First-principles data

Formula	Space group	System	Method	Remark	Result
(100) tetragonal LiAg$_2$SbS$_4$ surface	#82	-	r²SCAN+rVV10	-	surface energy σ 0.50 J/m²
MgS2O7	P-1	-	DFT-r2SCAN	-	average volume per atom 13.5 A^3/atom
BaLaSiO3N	Pnma	(101) surface	DFT-r2SCAN	on (101), with the saddle 0.08 eV below the gas	kinetic barrier to dissociative adsorption of H$_2$ gas with the r2SCAN meta-GGA 0 eV
tetragonal InHf$_2$GeTe$_2$	#115	-	r²SCAN+rVV10	-	shear modulus of elasticity 68 GPa; Young's modulus 166 GPa
rhombohedral K$_4$Zr$_3$Se$_6$	#166	-	r²SCAN+rVV10	-	magnetization M 0.00 μB/atom
Sc2RuGa	Fm-3m	(331) surface	DFT-r2SCAN	-	surface energy σ 1.61 J/m²
hexagonal TbGa$_3$	#194	-	DFT-r2SCAN	-	E$_{form}$ -0.60 eV atom⁻¹
monoclinic BiCoO$_4$	#13	-	r²SCAN+U	-	magnetization M 0.00 μB/atom
rhombohedral LuCuZnSe$_3$	#160	-	DFT-r2SCAN	-	magnetization M 0.00 μB/atom
(113) orthorhombic ScW$_3$B$_4$ surface	#38	-	DFT-PBEsol	-	surface energy σ 3.29 J/m²
cubic Y$_6$Cu$_{16}$Zn$_7$	#225	-	DFT-r2SCAN	-	shear modulus of elasticity 42 GPa; Young's modulus 110 GPa
ScPb2	P6222	(20-21) surface	DFT-r2SCAN	-	surface energy σ 0.58 J/m²
hexagonal HgTiTe$_2$	#194	-	DFT-r2SCAN	-	magnetization M 0.00 μB/atom
(010) monoclinic Cu$_5$Mo$_4$O$_{12}$ surface	#12	-	DFT-r2SCAN	-	E$_{vac}$ − E$_F$ 5.51 eV
monoclinic Pb$_2$InTe$_2$Br	#11	-	r²SCAN+rVV10	-	magnetization M 0.00 μB/atom
(111) cubic MgNi$_3$B surface	#221	-	r²SCAN+rVV10	-	surface energy σ 2.16 J/m²
monoclinic CuVO$_3$	#12	-	DFT-HSE06	-	E$_{form}$ -1.80 eV atom⁻¹
monoclinic Ir$_{13}$O$_{26}$(O$_2$)	#10	-	DFT-r2SCAN	-	ρ 11.12 g/cc; energy relative to the most stable decomposition products 37 meV atom⁻¹; cohesive energy of the solid 5.07 eV atom⁻¹; density of states at the Fermi level 0.49 per eV per atom
rhombohedral Mg$_4$Sc$_5$In$_3$S$_{16}$	#166	$\mathrm{F_{S}}$ center	the study of a defect in HSE06 (with r²SCAN+rVV10's lattice and size correction)	-	HSE06 defect acceptor level above the VBM 2.67 eV; deepest defect transition level measured from the nearer of the VBM and CBM (HSE06) 0.20 eV; E$_C$ − E$_D$ for F (HSE06) 0.20 eV
(010) orthorhombic Ni$_4$(Se$_2$O$_7$)(SeO$_4$)$_3$ surface	#38	-	HSE06, as a correction to r²SCAN+U+rVV10	-	HSE06 ionization potential 9.74 eV; electron affinity (EA) from the HSE06 hybrid functional 5.53 eV
(001) tetragonal BaPdCd surface	#129	-	DFT-PBEsol	-	E$_{vac}$ − E$_F$ 2.10 eV
tetragonal TaNi$_4$Pb	#129	-	DFT-r2SCAN	-	shear modulus of elasticity 31 GPa; Young's modulus 83 GPa
orthorhombic CaHf$_2$O$_5$	#63	-	DFT-HSE06	-	calculated minimum direct band gap 6.38 eV
trigonal Ba$_2$MgCl$_6$	#147	-	r²SCAN+rVV10	-	bulk elastic modulus 38 GPa
orthorhombic Rb$_2$CoTe$_3$O$_{12}$	#53	-	r²SCAN+U	-	bulk elastic modulus 124 GPa
triclinic NaCrV$_4$O$_{12}$	#2	face: (1 0 -2)	r²SCAN+U	-	oxygen evolution overpotential η 0.57 V; ΔG(OH* → O*) 1.01 eV; OH* binding free energy ΔG_OH 1.36 eV
triclinic NiCo$_4$Te$_4$	#2	-	DFT-r2SCAN	-	ρ 7.84 g/cc; energy relative to the most stable decomposition products 155 meV atom⁻¹; cohesive energy of the solid 3.61 eV atom⁻¹; density of states at the Fermi level 0.82 per eV per atom
triclinic Cu$_3$Si$_4$O$_{10}$(OH)$_2$	#2	scheme: MBD-FI, parts: layers	HSE06+MBD-FI (on r²SCAN+U+rVV10's structures)	-	HSE06+MBD-FI exfoliation energy 9.8 meV/Å^2
CaSnN2	R-3m	-	r²SCAN+U, scaled to measurement	-	r²SCAN+U emission energy E$_{em}$ of Mn²⁺ 1.72 eV
Al2Si2O7	P21/c	compare: mixture	PBEsol against the same mixture relaxed again	-	E(compound) − E(competing-phase mixture) in PBEsol 48 meV atom⁻¹
orthorhombic Bi$_3$SnO$_7$	#20	-	r²SCAN+rVV10	-	ρ 8.95 g/cc; energy relative to the most stable decomposition products 65 meV atom⁻¹; cohesive energy of the solid 4.24 eV atom⁻¹
rhombohedral Zr$_4$Au$_2$C$_3$	#166	-	DFT-r2SCAN	-	shear modulus of elasticity 86 GPa; Young's modulus 221 GPa